First-principles data

Calculations on the (11-20) surface of In5NP2As2 in R3m (6.2 Å film) with PBE yield a surface energy of 0.46 J/m2.
With PBE+D3, we obtain for the (110) surface plane of chalcopyrite MgSnAs2 (6.5-Å-thick slab) (remark: doubtful: it includes the strain energy of another functional's geometry) a surface energy of 0.76 J/m2.
Calculations on the (110) surface plane of cubic Li2AgPd in Fm-3m (6.3-Å-thick slab) with LDA yield a surface energy of 1.06 J/m2.
With PBEsol, we obtain for the (100) surface of WTiO4 in Pmn21 (7.1 Å film) a surface energy of 1.61 J/m2.